DFT results

Q: What does r²SCAN give for tetragonal InBa₅I₄ (I4/m, #87)?
A: The magnetic moment is 0.00 μB per atom.

Q: What does r²SCAN give for orthorhombic Y₄GeSi₃ (Pmm2, #25)?
A: The magnetic moment is 0.00 μB per atom.

Q: What does HSE06 give for monoclinic W₂PbO₈ (P2/c, #13)?
A: The magnetic moment is 0.00 μB per atom.

Task: estimate the r2SCAN0 result for monoclinic TaBiBa₂O₆.
Answer: magnetic moment 0.00 μB per atom

Q: What does r²SCAN give for orthorhombic CoY₃ (Pnma, #62)?
A: The magnetic moment is 0.00 μB per atom.

Q: What does HSE06 give for monoclinic CdAg₂SiTeSe₃ (Pc, #7)?
A: The magnetic moment is 0.00 μB per atom.

Q: What does r²SCAN give for tetragonal AlHg₂AgS₄ (I4̄, #82)?
A: The magnetic moment is 0.00 μB per atom.

Task: estimate the r²SCAN result for La2Ag5Al5 (Pmmm).
Answer: magnetic moment 0.00 μB per atom

Q: What does r²SCAN give for Sc2Ni2Zn (P4/mbm)?
A: The magnetic moment is 0.00 μB per atom.

Task: estimate the r2SCAN+rVV10 result for orthorhombic TlIBr (Pnna, #52).
Answer: magnetic moment 0.00 μB per atom

Q: What does r²SCAN give for pyrochlore bismuth iridate?
A: The magnetic moment is 0.00 μB per atom.

Task: estimate the rev-vdW-DF2 result for tetragonal lanthanum oxide bromide (LaOBr) (P4/nmm, #129).
Answer: magnetic moment 0.00 μB per atom